DFT results

InGaZnO₄ (amorphous), 24 Ga atoms, quenched structure 5, no defects
functional: HSE06 on r²SCAN geometries
remark: such values missed their lab check; a learned potential made the glass
mean abs(C_Q) of Ga-71 over all sites: 17.3 MHz
magnitude of the ⁷¹Ga quadrupole coupling constant C_Q averaged over the 18 atoms with 4 O nearest neighbors: 17.1 MHz
magnitude of the ⁷¹Ga quadrupole coupling constant C_Q averaged over the 5 atoms with 5 O nearest neighbors: 19.6 MHz

bare Mo(110) slab, surface Mo atom (bonded to 10 Mo, and to O of the adsorbate; 0.1 Å above the adsorbate-free surface's top heavy atom; one of 2 alike) beside intact adsorbed butanal, surface coverage 0.89 nm⁻²
functional: r²SCAN on r²SCAN+rVV10 geometries
ground-state Bader charge of Mo: 0.21 e
Bader charge on core-ionised Mo, counting the hole's positive charge: -0.21 e
spread of the Mo 3d5/2 initial-state shifts across like atoms (highest minus lowest): 0.07 eV

reaction of aqueous OH⁻ with Si(OSiH₃)₂(SiH₃)-H (a cluster model of the native oxide on silicon) that breaks the Si-H bond, microsolvated by 3 extra waters, 1 mol/L etchant, associative route
functional: PBE0-D3(BJ)/SMD//B3LYP-D4
remark: this method missed its lab check
Gibbs free energy of activation ΔG‡ at 25 °C for the greatest climb from the reactants or any previously reached minimum: 41.6 kJ/mol
log10 of the per-bond transition state theory rate in s⁻¹ at 25 °C in 1 M etchant: 5.5

splitting of the Ge–Ge bond of the SiGe model cluster Ge(SiH₃)₂(OH)-GeH₃ in water with OH⁻ as the etching species, microsolvated by 3 extra waters, 1 mol/L etchant, associative route
functional: PBE0-D3(BJ)/SMD//B3LYP-D4
remark: this method missed its lab check; the change with temperature is unreliable; ωB97M-V's barriers for Ge and SiGe are far above those from measured etch rates
log10 of the per-bond transition state theory rate in s⁻¹ at 80 °C in 1 M etchant: -2.4

the reaction P2* → 2 P* on Si-terminated C54-TiSi2(111)
functional: RPBE//rev-vdW-DF2
transition-state energy relative to the adsorbed reactant: 0.39 eV

formation of CH* and NH* from CHNH* on (101̄1)-oriented hexagonal MoSi₂ with a terminating Si layer
functional: r²SCAN+rVV10//rev-vdW-DF2
remark: the same calculation in rev-vdW-DF2 missed its lab check; the barrier may be too low, as DFT didn't follow the whole path
transition-state energy relative to the adsorbed reactant: 1.20 eV

TiBr₄ adsorbed on the Al-terminated Al₃Ti(110) surface
functional: detailed balance with unit sticking on rev-vdW-DF2
remark: this method missed its lab check on binding energies; the program warned about an electronic state
base-10 logarithm of the desorption rate constant in s⁻¹ at 200 °C: -6.4
base-10 logarithm of the desorption rate constant in s⁻¹ at 300 °C: -2.3
base-10 logarithm of the desorption rate constant in s⁻¹ at 400 °C: 0.5

gaseous SbHCl2⁻, doublet, anion of: dichlorohydridoantimony
functional: ωB97X-D3(BJ)
harmonic vibrational wavenumber (mode 1 of 6, in increasing order): 63 cm⁻¹
harmonic vibrational wavenumber (mode 2 of 6, in increasing order): 102 cm⁻¹
harmonic vibrational wavenumber (mode 3 of 6, in increasing order): 208 cm⁻¹
harmonic vibrational wavenumber (mode 4 of 6, in increasing order): 240 cm⁻¹
harmonic vibrational wavenumber (mode 5 of 6, in increasing order): 758 cm⁻¹
harmonic vibrational wavenumber (mode 6 of 6, in increasing order): 2003 cm⁻¹